{"formula": "reaction Mo((CH3)3CN)2(N(CH3)2)* → Mo((CH3)3CN)2* + N(CH3)2* on Mo(110)", "xc": "optB88-vdW//rev-vdW-DF2", "remark": "the same calculation in rev-vdW-DF2 missed its lab check", "energy barrier for the surface reaction from the adsorbed initial state [eV]": 0.44}
{"formula": "reaction Ti(CH3CH(CH3)O)(NH3)* → Ti(CH3CH(CH3)OH)(NH2)* on N/Ti-terminated TiN(100)", "xc": "harmonic transition-state theory on optB88-vdW//rev-vdW-DF2", "remark": "the same calculation in rev-vdW-DF2 missed its lab check on barriers; a reactant or product has no intact minimum", "log10 k_fwd (s⁻¹) at 200 °C": -0.6, "log10 k_fwd (s⁻¹) at 300 °C": 1.6, "log10 k_fwd (s⁻¹) at 400 °C": 3.2}
{"formula": "amorphous InGaZnO4 with 6.9 OH per nm²", "case": "Cl atom (bonded to Zr; accepting an H bond from O; Cl-Zr 2.44 Å) of intact adsorbed ZrCl4, coverage 0.86 per nm²", "xc": "r2SCAN ΔSCF on r2SCAN+rVV10 geometries", "remark": "not checked against measurements; one small patch, and a learned potential made the glass; the surface is metastable, as it has a lower form; a bond of the surface opens", "chemical shift ΔE_b of the chlorine 2p3/2 binding energy relative to chlorine bonded to zirconium in ZrCl4 vapour [eV]": -3.59, "Cl 2p3/2 binding-energy shift excluding final-state relaxation, relative to Cl bound to Zr in gaseous ZrCl4 [eV]": -2.56, "final-state component ΔE_final of the Cl 2p3/2 shift from Cl bonded to Zr in ZrCl4 gas [eV]": -1.03}
{"formula": "amorphous In-Ga oxide (In:Ga = 1:1)", "case": "Ga atom (bonded to 5 O at 1.85 to 2.18 Å), defect-free, quenched sample 2", "xc": "r2SCAN with semicore states", "remark": "such values missed their lab check; a learned potential made the glass; the sign means little, as η is near 1", "gallium-71 quadrupolar coupling C_Q [MHz]": -23.1}
{"formula": "amorphous indium gallium zinc oxide with an atomic ratio of In:Ga:Zn = 3:1:2", "case": "Ga atom (neighbours O at 1.83, 1.92, 1.93, 1.98 and 2.17 Å; nearest metal In at 3.09 Å), quenched structure 4, no defects", "xc": "r2SCAN", "remark": "not checked against measurements; a learned potential made the glass", "initial-state chemical shift of the Ga 1s binding energy from its mean in the defect-free film [eV]": 0.06}
{"formula": "pseudomorphic silver on gold (111)", "xc": "PBEsol", "remark": "the same calculation in r2SCAN+rVV10 missed its lab check on wetting", "formation energy per atom of monolayer 1 relative to the unstrained bulk metal (negative = wetting) [eV]": -0.01, "energy per atom to add ML 2, referenced to strain-free bulk metal [eV]": -0.02, "energy per atom to add ML 3, referenced to strain-free bulk metal [eV]": 0.01, "difference in surface energy between the 1 ML-covered and clean substrate, film atoms referenced to the bulk metal [J m-2]": -0.03, "−E_ads per atom for the first monolayer, relative to free atoms (positive = bound) [eV]": 3.10, "energy of the substrate-capped first monolayer relative to the uncapped overlayer, per film atom [eV]": -0.13}
{"formula": "Rh", "sg": "Fm-3m, cubic", "case": "Cr_Rh at the (111) intrinsic stacking fault", "xc": "r2SCAN", "remark": "this method missed its lab check", "change in fault energy per 1% of sites, estimated for a dilute random solid solution [mJ/m²]": -7.6}
{"formula": "a-HfO2 with an OH site density of 6.7 sites/nm²", "case": "reaction O-H* + HfCp2Cl2 → O-Hf(C5H5)Cl2* + CpH (HfCp2Cl2 = dichlorobis(cyclopentadienyl)hafnium) at a full inhibitor layer of (dimethylamino)trimethylsilane (bound by SiMe3(NMe2) + H* → SiC3H9* + C2H7N; 2.5 per nm²), less one molecule per cell,, supercell area 1.19 nm², p_gas = 10 Pa", "xc": "transition-state theory on rev-vdW-DF2//r2SCAN+rVV10", "remark": "not checked against measurements; from a constrained structure, not a true saddle; one patch of a glass that a learned potential made; with estimated vibrations", "log10 k_fwd (k_fwd in s⁻¹, adsorbed reactant) at 250 °C": -12.1}
{"formula": "ionizing collision of an electron with a free CBr2I2 molecule producing CBrI2 + Br⁺ + 2e", "xc": "CCSD(T)//ωB97X-D3(BJ)", "reaction threshold energy from thermochemistry at 0 K [eV]": 13.86}
{"formula": "polar orthorhombic (Pca21) ZrO2 with Sb on 12.5% of the cation sites and compensating vacancies on 3.12% of the O sites", "case": "stress-free, one quasi-random Zr28Sb4O62 cell, lowest unconstrained path found for polarization reversal in 32 formula units", "xc": "PBEsol", "remark": "not checked against measurements; its saddle is one of uniform reversal", "energy barrier for polarization reversal [meV per formula unit]": 25.1}
{"formula": "a shorted capacitor of tetragonal (P4mm) BaTiO3 (001) between Pd(001) electrodes", "case": "16 cation planes thick, ending in TiO2 below and BaO above, fcc Pd strained to fit the film, abrupt single-domain model, polarized toward the top interface", "xc": "PBEsol on r2SCAN+rVV10 geometries", "remark": "not checked against measurements", "out-of-plane internal field E_int in the film (positive if parallel to the polarization) [MV/cm]": 0.6}
{"formula": "a-Si3N4 surface bearing 4.3 NH2 groups and 4.3 NH groups per nm²", "case": "tris(dimethylamino)silane adsorbed, in-plane cell area 1.16 nm²", "xc": "transition-state theory on rev-vdW-DF2//r2SCAN+rVV10", "remark": "not checked against measurements; one patch of a glass that a learned potential made; the reference surface relaxed to a lower form; the slab has a lower form", "k_B T² d ln k_des/dT for molecular desorption at 250 °C [eV]": 0.59, "log10[k_des,mol (s⁻¹)] at 150 °C": 11.1, "log10[k_des,mol (s⁻¹)] at 250 °C": 12.5}